Computed values

monoclinic Cu2SiS3 (Cc) was studied in HSE06, on the structure from r²SCAN+rVV10, where its high-frequency dielectric constant (HSE06) equals 6.73.

ZnGeN2 (I-42d) was studied in HSE06, on the structure from r²SCAN+rVV10, where its high-frequency dielectric constant (HSE06) equals 5.21.